Simulation summary

* tetragonal Cd₂STe in P4̄m2: r2SCAN hole mass (harmonic mean over directions) 0.240 m_e